Q: What does r²SCAN give for the N-for-O substitution in amorphous In-Ga oxide with 1 In to every 2 Ga (Fermi level at the conduction band edge, reference states ½N2 and ½O2, oxygen site with original nearest neighbors Ga (1.84 Å) and In (2.11, 2.19 Å)) (remark: a learned potential made the glass; not checked against measurements, and a related check on crystals missed; a single hole may be bound too weakly; one site in one model)?
A: The E_f (q = 0) is 4.51 eV.

Q: What does rev-vdW-DF2 give for SiH2Br adsorbed on Si-terminated ZrSi2(021) (axes c < a < b) (remark: this method missed its lab check)?
A: The formation energy relative to SiH4(g), HBr(g) and H2(g) is -1.95 eV.

Task: estimate the HSE06 (relaxed in HSE06) result for the N-for-O substitution in amorphous Ga-Zn oxide with 5 Ga to every 1 Zn (in place of an O atom that was bonded to Ga at 1.84 and 1.86 Å and Zn at 2.03 Å, Fermi level at the bottom of the conduction band, with 1/2 N2 and 1/2 O2 as references) (remark: a learned potential made the glass; not checked against measurements, and a related check on crystals missed; one site in one model).
Answer: E_f (q = +1) 6.36 eV, E_f (q = 0) 4.57 eV and E_f (q = -1) 2.89 eV

Q: What does DD-PBE0 give for F interstitial in amorphous InGaZnO4 (fluoride site at q = -1, bond lengths F–Ga 1.93 Å, F–Zn 2.01 and 2.29 Å, Fermi level at the CBM, relative to ½F2) (remark: a learned potential made the glass; not checked against measurements; one site in one model)?
A: The E_f (q = -1) is -3.95 eV.

Q: What does rev-vdW-DF2 give for TiCl adsorbed on Al-terminated γ-TiAl(110) (remark: this method missed its lab check)?
A: The E_form (ref. Ti(s), HCl(g), H2(g)) is -1.64 eV.

Task: estimate the RPBE//rev-vdW-DF2 result for Co(CH2CHCH2) adsorbed on Al/Co-terminated CoAl(110) (remark: the same calculation in rev-vdW-DF2 missed its lab check; the program warned about an electronic state).
Answer: E_form (ref. Co(s), CH4(g), H2(g)) 3.57 eV

Q: What does RPBE//rev-vdW-DF2 give for cyclo-CH2CH2CH2CH2CH2CH2CH2CH adsorbed on Ir(211) (remark: the same calculation in rev-vdW-DF2 missed its lab check)?
A: The formation energy w.r.t. CH4(g) + H2(g) is 7.33 eV.

Task: estimate the HSE06 result for molecular N2 trapped interstitially in an amorphous In/Ga/Zn oxide, In:Ga:Zn = 2:1:1 (site: beside a void, form at q = 0: N2 molecule, metal bonds: none on either N, E_C − E_F = 0 eV, reference: N2(g)) (remark: a learned potential made the glass; not checked against measurements; without dispersion; one site in one model).
Answer: E_f (q = 0) 0.18 eV

Task: estimate the rev-vdW-DF2 result for CH3NC(CH3)NCH adsorbed on Ru(0001) (remark: this method missed its lab check).
Answer: formation energy relative to CH4(g), NH3(g) and H2(g) 3.18 eV

Q: What does optB88-vdW//rev-vdW-DF2 give for Ti(CH3NCH2)(N(CH3)2)2Cp adsorbed on Si-terminated TiSi(210) (axes b < c < a) (remark: the same calculation in rev-vdW-DF2 missed its lab check; some starts fell apart, so it may be short-lived)?
A: The formation energy relative to Ti(s), CH4(g), NH3(g) and H2(g) is 8.22 eV.

Q: What does rev-vdW-DF2 give for adsorbed cyclo[C(CH3)(Si)CHCHCHCH] on the Si-terminated PtSi(011) surface (axes b < a < c) (remark: this method missed its lab check)?
A: The formation energy relative to CH4(g), SiH4(g) and H2(g) is 5.05 eV.

Q: What does RPBE//rev-vdW-DF2 give for HfH adsorbed on HfN(100) exposing both Hf and N atoms (remark: the same calculation in rev-vdW-DF2 missed its lab check)?
A: The formation energy relative to Hf(s) and H2(g) is 1.47 eV.